Simulation summary

formula, system, method, remark, result
β-Si3N4, "Pd-on-Si substitution, charge -1, spin 3/2, about Cs symmetry", r²SCAN on HSE06 geometries, the ground state is unsure, net unpaired spin on all nitrogen atoms combined 1.39 electrons; net unpaired spin on all palladium atoms combined 1.48 electrons; net unpaired spin on all silicon atoms combined 0.13 electrons
Si, "S–N complex (S_Si–N_Si), charge 0, spin 1/2, about C3v symmetry", DD-PBE0 on HSE06 geometries, the cell is far too small for this state; sensitive to the k-mesh, net unpaired spin on all nitrogen atoms combined 0.02 electrons; net unpaired spin on all sulfur atoms combined 0.03 electrons; net unpaired spin on all silicon atoms combined 0.96 electrons